DFT results

compound & space group & system & theory & result \\
\hline
Ba3TaTi2O9 & P4/mmm & neutral O vacancy (site 4 of 4), 30-atom cell & LDA & density of states within about 0.4 eV of the Fermi level 0.320 states/eV per atom \\
LiAg2Al & Fm-3m & neutral Ag vacancy, 32-atom cell, from the pure elements & PBE & formation energy 0.93 eV \\